NH$_2$/NH-terminated β-Si$_3$N$_4$(0001) (6.0 NH$_2$ nm⁻², 6.0 NH nm⁻²), reaction N-H* + InMe3 → N-InMe2* + CH4 (first ligand exchange), periodic surface cell, 1.50 nm² by transition-state theory on ωB97M-V//r2SCAN+rVV10 with a CCSD(T) cluster correction (remark: r2SCAN+rVV10 missed its lab check on barriers) -> log10 of the rate of crossing the barrier in s⁻¹ (from the gas at 1 Torr, per free site, 200 °C) -4.8, log10 of the rate of crossing the barrier in s⁻¹ (from the gas at 1 Torr, per free site, 300 °C) -4.0, log10 of the rate of crossing the barrier in s⁻¹ (from the gas at 1 Torr, per free site, 400 °C) -3.5, log10 of the rate constant of crossing the barrier in s⁻¹ (from the adsorbed state, 100 °C) -6.2, log10 of the rate constant of crossing the barrier in s⁻¹ (from the adsorbed state, 200 °C) -2.2, log10 of the rate constant of crossing the barrier in s⁻¹ (from the adsorbed state, 300 °C) 0.4
Si$_{0.5}$Ge$_{0.5}$(100)-(2×1) surface, each dimer atom capped by one H, etch step (*Si)2(*SiH)GeF + HF(g) → (*Si)(*SiH)GeF2 + *SiH (HF breaking the Ge-Si back bond), site with one Ge atom initially bonded to one F (1.76 Å) and three Si (2.40, 2.41, 2.45 Å), 1.22 nm² surface cell by transition-state theory on r2SCAN+rVV10 (remark: this method missed its lab check on barriers; one random arrangement of the alloy) -> log10 of the rate of crossing the barrier in s⁻¹ (from the gas at 1 Torr, per free site, 25 °C) -16.9, log10 of the rate of crossing the barrier in s⁻¹ (from the gas at 1 Torr, per free site, 250 °C) -8.4, log10 of the rate of crossing the barrier in s⁻¹ (from the gas at 1 Torr, per free site, 600 °C) -3.7, log10 of the rate constant of crossing the barrier in s⁻¹ (from the adsorbed state, 25 °C) -16.0, log10 of the rate constant of crossing the barrier in s⁻¹ (from the adsorbed state, 250 °C) -3.7, log10 of the rate constant of crossing the barrier in s⁻¹ (from the adsorbed state, 600 °C) 2.9
Si(001)-2x1:H containing one C atom in the subsurface position right below the reaction site, reaction SiH4(g) + H* → SiH3* + H2(g) (exchange with a surface group; the molecule's Si atom gives one of its own H atoms to the leaving group, and takes the surface's) at a surface Si atom, periodic surface cell, 2.36 nm² by transition-state theory on HSE06-D3(BJ)//r2SCAN+rVV10 (remark: not checked against measurements) -> log10 of the rate of crossing the barrier in s⁻¹ (from the gas at 1 Torr, per free site, 400 °C) -10.7, log10 of the rate of crossing the barrier in s⁻¹ (from the gas at 1 Torr, per free site, 600 °C) -7.0, log10 of the rate of crossing the barrier in s⁻¹ (from the gas at 1 Torr, per free site, 800 °C) -4.6, log10 of the rate of crossing the barrier in s⁻¹ (from the gas at 1 Torr, per free site, 1000 °C) -3.0, log10 of the rate constant of crossing the barrier in s⁻¹ (from the adsorbed state, 400 °C) -3.9, log10 of the rate constant of crossing the barrier in s⁻¹ (from the adsorbed state, 600 °C) 0.1
hydroxylated (101) face of α-cristobalite (SiO$_2$) bearing 4.9 Q³ silanols per nm², etch step (*O)2GeF2 + H2O(g) → (*O)GeF2(OH) + *OH (H2O breaking the Ge-O back bond; once the site has reacted with 1 HF; Ge in place of the reacting Si atom), supercell cross-section 1.63 nm² by transition-state theory on RPBE//r2SCAN+rVV10 (remark: r2SCAN+rVV10 missed its lab check on barriers) -> log10 of the rate of crossing the barrier in s⁻¹ (from the gas at 1 Torr, per free site, 25 °C) -10.5, log10 of the rate of crossing the barrier in s⁻¹ (from the gas at 1 Torr, per free site, 250 °C) -5.5, log10 of the rate of crossing the barrier in s⁻¹ (from the gas at 1 Torr, per free site, 600 °C) -2.8
otherwise H-covered Si(001) with a (2×1) reconstruction, reaction GeH4(g) → GeH3* + H* (dissociative adsorption) at the two atoms of one dimer (bare Si and bare Si), periodic surface cell, 2.36 nm² by transition-state theory on RPBE//r2SCAN+rVV10 (remark: r2SCAN+rVV10 missed its lab check on barriers) -> log10 of the rate of crossing the barrier in s⁻¹ (from the gas at 1 Torr, per free site, 400 °C) -0.5, log10 of the rate of crossing the barrier in s⁻¹ (from the gas at 1 Torr, per free site, 600 °C) 0.3, log10 of the rate of crossing the barrier in s⁻¹ (from the gas at 1 Torr, per free site, 800 °C) 0.9, log10 of the rate of crossing the barrier in s⁻¹ (from the gas at 1 Torr, per free site, 1000 °C) 1.3
clean (110) face of InP, reaction CBr4(g) → CBr3* + Br* (dissociative adsorption; CBr3 goes to the P atom and Br to the In atom) at two top atoms that surface each other across a trough (bare In and bare P), periodic surface cell, 1.47 nm² by transition-state theory on rev-vdW-DF2//r2SCAN+rVV10 (remark: r2SCAN+rVV10 missed its lab check on barriers; its electronic state is in doubt) -> log10 of the rate of crossing the barrier in s⁻¹ (from the gas at 1 Torr, per free site, 400 °C) 1.4, log10 of the rate of crossing the barrier in s⁻¹ (from the gas at 1 Torr, per free site, 550 °C) 1.6, log10 of the rate of crossing the barrier in s⁻¹ (from the gas at 1 Torr, per free site, 700 °C) 1.8, log10 of the rate constant of crossing the barrier in s⁻¹ (from the adsorbed state, 400 °C) 8.4, log10 of the rate constant of crossing the barrier in s⁻¹ (from the adsorbed state, 550 °C) 9.4, log10 of the rate constant of crossing the barrier in s⁻¹ (from the adsorbed state, 700 °C) 10.1
otherwise clean (10$\bar{1}$0)-oriented GaN surface, reaction NH3(g) + H* → NH2* + H2(g) (exchange with a surface group; the molecule's H atom bonds to the surface group's H atom, and the rest of the molecule stays on the surface) at a surface Ga atom, periodic surface cell, 1.32 nm² by transition-state theory on ωB97M-V//r2SCAN+rVV10 (remark: not checked against measurements) -> log10 of the rate of crossing the barrier in s⁻¹ (from the gas at 1 Torr, per free site, 700 °C) 2.3, log10 of the rate of crossing the barrier in s⁻¹ (from the gas at 1 Torr, per free site, 900 °C) 2.5, log10 of the rate of crossing the barrier in s⁻¹ (from the gas at 1 Torr, per free site, 1100 °C) 2.8, log10 of the rate constant of crossing the barrier in s⁻¹ (from the adsorbed state, 700 °C) 4.9, log10 of the rate constant of crossing the barrier in s⁻¹ (from the adsorbed state, 900 °C) 6.5, log10 of the rate constant of crossing the barrier in s⁻¹ (from the adsorbed state, 1100 °C) 7.7
Si$_{0.25}$Ge$_{0.75}$(001) 2×1 surface with spectator H adatoms away from the reaction site, reaction Si2H6(g) → SiH3* + SiH3* (dissociative adsorption) at the two atoms of one dimer (bare Si and bare Si), periodic surface cell, 2.51 nm² by transition-state theory on HSE06-D3(BJ)//r2SCAN+rVV10 (remark: r2SCAN+rVV10 missed its lab check on barriers; one random arrangement of the alloy) -> log10 of the rate of crossing the barrier in s⁻¹ (from the gas at 1 Torr, per free site, 300 °C) 1.9, log10 of the rate of crossing the barrier in s⁻¹ (from the gas at 1 Torr, per free site, 400 °C) 1.9, log10 of the rate of crossing the barrier in s⁻¹ (from the gas at 1 Torr, per free site, 500 °C) 1.9, log10 of the rate constant of crossing the barrier in s⁻¹ (from the adsorbed state, 300 °C) 7.8, log10 of the rate constant of crossing the barrier in s⁻¹ (from the adsorbed state, 400 °C) 8.5, log10 of the rate constant of crossing the barrier in s⁻¹ (from the adsorbed state, 500 °C) 9.0
fluorinated α-Al$_2$O$_3$(0001) with 15.3×10¹⁴ F/cm², ligand transfer F* + SiCl3(CH3) → Cl* + SiFCl2(CH3), which hands Cl to a top Al atom (originally bonded to 3 O and 3 F), 1.37 nm^2 surface supercell by transition-state theory on RPBE//r2SCAN+rVV10 (remark: r2SCAN+rVV10 missed its lab check on barriers; a higher saddle may lie on the way; a surface atom is also pulled from its site) -> log10 of the rate of crossing the barrier in s⁻¹ (from the gas at 1 Torr, per free site, 150 °C) -30.2, log10 of the rate of crossing the barrier in s⁻¹ (from the gas at 1 Torr, per free site, 250 °C) -24.1, log10 of the rate of crossing the barrier in s⁻¹ (from the gas at 1 Torr, per free site, 350 °C) -20.0
otherwise H-covered Ge(001) with a (2×1) reconstruction, reaction SiH2Cl2(g) → SiH2Cl* + Cl* (dissociative adsorption; SiH2Cl goes to the Ge atom and Cl to the Sn atom) at the two atoms of one dimer (bare Ge and bare Sn), periodic surface cell, 2.56 nm² by transition-state theory on HSE06-D3(BJ)//r2SCAN+rVV10 (remark: r2SCAN+rVV10 missed its lab check on barriers; a barrierless path may exist) -> log10 of the rate of crossing the barrier in s⁻¹ (from the gas at 1 Torr, per free site, 300 °C) 0.5, log10 of the rate of crossing the barrier in s⁻¹ (from the gas at 1 Torr, per free site, 400 °C) 0.6, log10 of the rate of crossing the barrier in s⁻¹ (from the gas at 1 Torr, per free site, 500 °C) 0.8, log10 of the rate constant of crossing the barrier in s⁻¹ (from the adsorbed state, 300 °C) 6.5, log10 of the rate constant of crossing the barrier in s⁻¹ (from the adsorbed state, 400 °C) 7.4, log10 of the rate constant of crossing the barrier in s⁻¹ (from the adsorbed state, 500 °C) 8.0
otherwise H-covered Ge(001) with a (2×1) reconstruction, reaction B(CH3)3(g) → B(CH3)2* + CH3* (dissociative adsorption) at the two atoms of one dimer (bare Ge and bare Ge), periodic surface cell, 2.56 nm² by transition-state theory on RPBE//r2SCAN+rVV10 (remark: r2SCAN+rVV10 missed its lab check on barriers) -> log10 of the rate of crossing the barrier in s⁻¹ (from the gas at 1 Torr, per free site, 300 °C) -9.3, log10 of the rate of crossing the barrier in s⁻¹ (from the gas at 1 Torr, per free site, 400 °C) -7.9, log10 of the rate of crossing the barrier in s⁻¹ (from the gas at 1 Torr, per free site, 500 °C) -6.9
InF3(01-12), ligand transfer F* + SiHCl(CH3)2 → Cl* + SiHF(CH3)2, which hands Cl to a top In atom (originally bonded to 6 F), 1.17 nm² cell by transition-state theory on r2SCAN+rVV10 (remark: this method missed its lab check on barriers) -> log10 of the rate of crossing the barrier in s⁻¹ (from the gas at 1 Torr, per free site, 150 °C) 3.7, log10 of the rate of crossing the barrier in s⁻¹ (from the gas at 1 Torr, per free site, 250 °C) 3.3, log10 of the rate of crossing the barrier in s⁻¹ (from the gas at 1 Torr, per free site, 350 °C) 3.0, log10 of the rate constant of crossing the barrier in s⁻¹ (from the adsorbed state, 150 °C) 10.3, log10 of the rate constant of crossing the barrier in s⁻¹ (from the adsorbed state, 250 °C) 10.9, log10 of the rate constant of crossing the barrier in s⁻¹ (from the adsorbed state, 350 °C) 11.3
otherwise clean (110)-oriented AlAs surface, reaction PH3(g) + CH3* → PH2* + CH4(g) (exchange with a surface group; the molecule's H atom bonds to the surface group's C atom, and the rest of the molecule stays on the surface) at a surface Al atom, adjacent As-H group, surface supercell of 1.36 nm² by transition-state theory on HSE06-D3(BJ)//r2SCAN+rVV10 (remark: not checked against measurements) -> log10 of the rate of crossing the barrier in s⁻¹ (from the gas at 1 Torr, per free site, 400 °C) 2.6, log10 of the rate of crossing the barrier in s⁻¹ (from the gas at 1 Torr, per free site, 550 °C) 2.5, log10 of the rate of crossing the barrier in s⁻¹ (from the gas at 1 Torr, per free site, 700 °C) 2.4, log10 of the rate constant of crossing the barrier in s⁻¹ (from the adsorbed state, 400 °C) 4.0, log10 of the rate constant of crossing the barrier in s⁻¹ (from the adsorbed state, 550 °C) 5.5, log10 of the rate constant of crossing the barrier in s⁻¹ (from the adsorbed state, 700 °C) 6.4
clean, fully strained Ge$_{0.875}$Sn$_{0.125}$(001)-2×1, lattice-matched in plane to Ge (strain −1.9%), reaction SiH4(g) → SiH3* + H* (dissociative adsorption) at the two atoms of one dimer (bare Ge and bare Ge), periodic surface cell, 2.56 nm² by transition-state theory on rev-vdW-DF2//r2SCAN+rVV10 (remark: r2SCAN+rVV10 missed its lab check on barriers; one random arrangement of the alloy) -> log10 of the rate of crossing the barrier in s⁻¹ (from the gas at 1 Torr, per free site, 300 °C) -0.9, log10 of the rate of crossing the barrier in s⁻¹ (from the gas at 1 Torr, per free site, 400 °C) -0.3, log10 of the rate of crossing the barrier in s⁻¹ (from the gas at 1 Torr, per free site, 500 °C) 0.2, log10 of the rate constant of crossing the barrier in s⁻¹ (from the adsorbed state, 300 °C) 6.3, log10 of the rate constant of crossing the barrier in s⁻¹ (from the adsorbed state, 400 °C) 7.2, log10 of the rate constant of crossing the barrier in s⁻¹ (from the adsorbed state, 500 °C) 7.8
H-covered AlN(0001), reaction CH3(g) + H* → CH4(g) (abstraction by a radical) at a surface Al atom, H on three top atoms in four, 1.00 nm² cell by transition-state theory on r2SCAN+rVV10 (remark: this method missed its lab check on barriers) -> log10 of the rate of crossing the barrier in s⁻¹ (from the gas at 1 Torr, per free site, 1350 °C) 4.8, log10 of the rate of crossing the barrier in s⁻¹ (from the gas at 1 Torr, per free site, 1600 °C) 4.6, log10 of the rate constant of crossing the barrier in s⁻¹ (from the adsorbed state, 1100 °C) 11.0, log10 of the rate constant of crossing the barrier in s⁻¹ (from the adsorbed state, 1350 °C) 11.2, log10 of the rate constant of crossing the barrier in s⁻¹ (from the adsorbed state, 1600 °C) 11.4
clean Si(001)-(2×1) with a single subsurface Sb dopant atom just under the site, reaction SiH3CH3(g) → SiH2CH3* + H* (dissociative adsorption) at the two atoms of one dimer (bare Si and bare Si), periodic surface cell, 2.36 nm² by transition-state theory on HSE06-D3(BJ)//r2SCAN+rVV10 (remark: r2SCAN+rVV10 missed its lab check on barriers; its electronic state is in doubt) -> log10 of the rate of crossing the barrier in s⁻¹ (from the gas at 1 Torr, per free site, 400 °C) 3.9, log10 of the rate of crossing the barrier in s⁻¹ (from the gas at 1 Torr, per free site, 600 °C) 3.4, log10 of the rate of crossing the barrier in s⁻¹ (from the gas at 1 Torr, per free site, 800 °C) 3.2, log10 of the rate of crossing the barrier in s⁻¹ (from the gas at 1 Torr, per free site, 1000 °C) 3.0, log10 of the rate constant of crossing the barrier in s⁻¹ (from the adsorbed state, 400 °C) 9.5, log10 of the rate constant of crossing the barrier in s⁻¹ (from the adsorbed state, 600 °C) 10.1